DFT results

With r2SCAN meta-GGA, we obtain for Ir6Ga3Sn2B2 (P-62m) a plasma frequency of 3.78 eV, an rms band velocity at the Fermi level of 5.79 ×10⁵ m/s, a ρλ of 21.1 ×10⁻¹⁶ Ω m², a minimum plasma frequency of 3.14 eV, a plasma frequency along the direction where it is highest of 4.81 eV and a resistivity scaling figure of merit ρλ for the best axis of 12.4 ×10⁻¹⁶ Ω m².
Calculations on HfRuGa2 (P21/m) with r2SCAN meta-GGA yield a plasma frequency of 3.84 eV, an rms band velocity at the Fermi level of 4.36 ×10⁵ m/s, a ρλ of 16.4 ×10⁻¹⁶ Ω m², a minimum plasma frequency of 2.68 eV, a plasma frequency along the direction where it is highest of 4.55 eV and a resistivity scaling figure of merit ρλ for the best axis of 12.9 ×10⁻¹⁶ Ω m².
With r2SCAN meta-GGA, we obtain for FeRh8 (I4/mmm) a plasma frequency of 4.97 eV, an rms band velocity at the Fermi level of 3.15 ×10⁵ m/s, a ρλ of 7.10 ×10⁻¹⁶ Ω m², a minimum plasma frequency of 4.85 eV, a plasma frequency along the direction where it is highest of 5.20 eV and a resistivity scaling figure of merit ρλ for the best axis of 6.28 ×10⁻¹⁶ Ω m².
With r2SCAN meta-GGA, we obtain for Ni2Pt8Cu (C2/m) a plasma frequency of 3.58 eV, an rms band velocity at the Fermi level of 2.91 ×10⁵ m/s, a ρλ of 13.3 ×10⁻¹⁶ Ω m², a minimum plasma frequency of 3.20 eV, a plasma frequency along the direction where it is highest of 3.85 eV and a resistivity scaling figure of merit ρλ for the best axis of 10.9 ×10⁻¹⁶ Ω m².